Simulation summary

SrThNb2O8 [I-4] by r2SCAN with spin–orbit coupling → valence spin splitting 95 meV, conduction spin splitting 0.00 meV
HgAsO3 [P-31m] by r2SCAN with spin–orbit coupling → valence spin splitting 0.00 meV, valence spin splitting coefficient α 0.00 eV Å, conduction spin splitting 0.00 meV, conduction spin splitting coefficient α 0.00 eV Å
IrSbSe4 [C2/m] by r2SCAN with spin–orbit coupling → valence spin splitting 0.00 meV, valence spin splitting coefficient α 0.00 eV Å, conduction spin splitting 0.00 meV, conduction spin splitting coefficient α 0.00 eV Å
C10H12N4O4 [P2_1] by r2SCAN with spin–orbit coupling → valence spin splitting 0.00 meV, conduction spin splitting 0.00 meV